Q: What does transition-state theory on r2SCAN+rVV10 give for the reaction Ru(acac)3 → Ru(acac)2* + acac* (Ru(acac)3 = tris(acetylacetonato)ruthenium) at a full inhibitor layer of bis(dimethylamino)dimethylsilane (bound by SiMe2(NMe2)2 → SiC6H17N2* + ½ H2; 1.9 per nm²) on clean Ru(0001) (cell footprint 1.57 nm², gas pressure set to 10 Pa) (remark: not checked against measurements; a structure isn't fully relaxed; a surface atom is drawn up, over an unknown barrier; from a constrained structure, not a true saddle; the final products' energy is unknown; with estimated vibrations)?
A: The log10 of the net rate per site in s⁻¹ at 150 °C, ignoring competing reactions is -60.0, the log10 of the net rate per site in s⁻¹ at 250 °C, ignoring competing reactions is -49.9 and the log10 of the net rate per site in s⁻¹ at 350 °C, ignoring competing reactions is -43.1.